First-principles data

When orthorhombic CrFe3 intermetallic [Cmmm] is calculated with r²SCAN + SOC, the orbital contribution to the Cr magnetic moment with spins oriented along the a axis is -0.011 Bohr magnetons and the Cr orbital moment for magnetization along the c axis is 0.001 Bohr magnetons.